Computed values

Calculations on an atomically thin sheet of orthorhombic VSe5 in Cmcm, no. 63 (1 monolayer) with MS-B86bl yield a net magnetic moment of 0.2 μB/atom. With r²SCAN, we obtain for a film with its surfaces parallel to the (110) planes of CoGaGe (around 10 Å in thickness, indices relative to the ordered structure's axes, outermost Co exchanged for Fe) a net magnetic moment of 0.3 μB/atom. With sX-LDA, we obtain for Ruddlesden–Popper K2NiF4(001) (6.5 Å thick film) (remark: not the ground state) a net magnetic moment of 0.3 μB/atom. Calculations on EuCrO3 in Pnma with HSE06 (remark: not the ground state) yield a net magnetic moment of 1.8 μB/atom. Calculations on the (100) surface of Pu2Ni2Sn in P4/mbm (3.5 Å film) with LDA (remark: not the ground state) yield a net magnetic moment of 2.2 μB/atom. Calculations on tetragonal MnPdGa2(110) in P4/mmm, no. 123 (3.9 Å thick film) with r²SCAN yield a net magnetic moment of 0.9 μB/atom. With r²SCAN, we obtain for tetragonal HfTa3Mn2Au18 in I4mm, no. 107 (remark: doubtful) a net magnetic moment of 0.5 μB/atom. With HSE06, we obtain for tetragonal BaMnP(100) in P4/nmm, no. 129 (3.8 Å thick film) a net magnetic moment of 1.2 μB/atom. Calculations on rhombohedral KErTe2 in R-3m, no. 166 with BEEF-vdW yield a net magnetic moment of 0.7 μB/atom. With r²SCAN, we obtain for hexagonal Mn2IrN(11-20) in P-6m2, no. 187 (6.6 Å thick film) (remark: doubtful: the cells may be in different spin or electronic states, so their differences needn't come from the stated change) a net magnetic moment of 1.3 μB/atom. With sX-LDA, we obtain for monoclinic CoFCl in P21/m, no. 11 a net magnetic moment of 1.0 μB/atom. Calculations on tetragonal FeRh2Pt(100) in I-4m2, no. 119 (7.6 Å thick film) with vdW-DF-C09 yield a net magnetic moment of 1.0 μB/atom. With LDA, we obtain for a film with its surfaces parallel to the (0001) planes of Mn2Ga2Si (film thickness ~10 Å, plane indexed on the ordered lattice) a net magnetic moment of 0.8 μB/atom. With r²SCAN, we obtain for tetragonal Hf5Mn4Ru(110) in P4/mmm, no. 123 (6.7 Å thick film) a net magnetic moment of 1.0 μB/atom. With LDA, we obtain for cubic MnRu2As in Fm-3m, no. 225 a net magnetic moment of 1.0 μB/atom. With r²SCAN, we obtain for a film with its surfaces parallel to the (100) planes of GdVO4 (~7 Å thick) a net magnetic moment of 1.2 μB/atom.